Relaxed structures from a DFT study of the aqueous cleavage of the Cd-S bond of Cd(OH)(H2O)2-SH (a cluster model of CdS) by HBr; 3 further explicit waters, its parts already together

They can include metastable forms and fragments. Learned potentials proposed many of the starting structures.

The reactants' complex (1 Br, 1 Cd, 13 H, 6 O and 1 S atoms, singlet), relaxed in B3LYP-D4 in a continuum of water:
22
pbc="F F F"
O -0.297 0.955 -1.443
Cd 1.521 0.667 -0.029
O 0.758 -1.021 1.384
O 0.188 2.063 1.43
S 3.721 1.761 -0.005
Br -0.952 -2.099 -2.618
O -2.207 1.118 0.522
O 2.033 -1.251 -1.444
O -1.761 -1.578 0.534
H -0.505 0.109 -1.901
H 1.293 -1.822 1.268
H -0.164 -1.282 1.125
H -0.749 1.799 1.272
H 0.367 1.844 2.357
H 3.327 2.762 0.809
H 2.587 -1.002 -2.201
H -1.082 1.124 -0.87
H -3.121 1.44 0.514
H -1.626 -1.839 -0.409
H 1.198 -1.592 -1.842
H -2.248 0.136 0.609
H -2.279 -2.293 0.936

The products' complex (1 Br, 1 Cd, 13 H, 6 O and 1 S atoms, singlet), relaxed in B3LYP-D4 in a continuum of water:
22
pbc="F F F"
O -0.712 -1.812 0.567
Cd -0.252 -1.02 -1.556
O 0.54 1.098 -1.094
O 2.014 -1.634 -1.115
S 2.769 0.415 1.173
Br -0.58 -2.366 -3.729
O -0.231 0.334 2.161
O -2.38 0.028 -1.417
O -1.637 1.88 0.42
H -0.101 -2.521 0.822
H -0.183 1.584 -0.634
H 1.239 0.97 -0.399
H 2.566 -1.583 -1.911
H 2.399 -0.968 -0.481
H 3.256 1.605 0.771
H -0.558 -1.081 1.222
H -0.3 0.278 3.127
H 0.73 0.512 1.962
H -3.052 -0.598 -1.106
H -2.303 0.716 -0.712
H -1.994 2.728 0.724
H -1.233 1.436 1.205

An intermediate (1 Br, 1 Cd, 13 H, 6 O and 1 S atoms, singlet), relaxed in B3LYP-D4 in a continuum of water:
22
pbc="F F F"
O 0.494 0.272 1.784
Cd 1.566 1.095 -0.123
O -1.645 2.036 1.563
O 0.046 0.202 -1.681
S 3.619 -0.278 -0.288
Br 0.865 3.605 -0.163
O -0.633 -2.013 0.814
O 1.221 -2.297 -1.291
O -2.273 0.043 -0.244
H -0.298 0.841 1.911
H -1.148 2.758 1.131
H -2.214 2.463 2.223
H -0.843 0.171 -1.247
H 0.328 -0.737 -1.748
H 3.968 0.183 -1.507
H 0.127 -0.613 1.521
H -0.015 -2.228 0.083
H -1.33 -1.466 0.396
H 2.076 -1.878 -1.037
H 1.448 -3.053 -1.854
H -3.152 0.108 -0.645
H -2.206 0.786 0.4

The products' complex (1 Br, 1 Cd, 13 H, 6 O and 1 S atoms, singlet), relaxed in B3LYP-D4 in a continuum of water:
22
pbc="F F F"
O -0.268 -1.301 -0.322
Cd 0.804 0.779 -0.648
O -2.673 -0.08 1.679
O 1.957 0.047 1.294
S -0.179 -1.671 2.863
Br 2.139 3.015 -1.025
O 2.291 -0.616 -1.927
O -0.583 0.784 -2.621
O -1.089 1.719 0.404
H 1.372 -0.55 1.84
H -2.016 -0.727 2.043
H -3.2 -0.593 1.046
H -0.844 2.371 1.078
H 2.192 0.783 1.881
H -0.048 -2.985 2.593
H -1.192 -1.253 -0.614
H 1.85 -1.444 -2.179
H 2.564 -0.212 -2.767
H -1.048 1.63 -2.722
H -0.039 0.704 -3.422
H -1.674 1.061 0.868
H -0.317 -1.462 0.66

A reactant or product on its own (1 Br, 1 Cd, 5 H and 3 O atoms, singlet), relaxed in B3LYP-D4 in a continuum of water:
10
pbc="F F F"
O 0.685 -1.838 -1.168
Cd 0.471 0.173 -0.59
O 0.639 0.134 1.78
O -1.874 0.197 -0.256
Br 1.152 2.572 -1.149
H 1.456 -1.909 -1.75
H 1.52 0.401 2.089
H 0.513 -0.765 2.128
H -2.207 1.078 -0.019
H -2.356 -0.043 -1.065
